DFT results

Formula & Space group & Case & Functional & Result \\
\hline
Ga$_7$Se$_{10}$ & No. 155 & (10-10) face, slab: large & the study of adsorption in HSE06+D4 (starting from r2SCAN's structures) & ΔE$_{ads}$(CO) at the HSE06-D4 level -0.71 eV \\
NdNiGe & No. 62 & - & DFT (PBEsol) & modulus of elasticity in shear 44 GPa; elastic modulus 114 GPa \\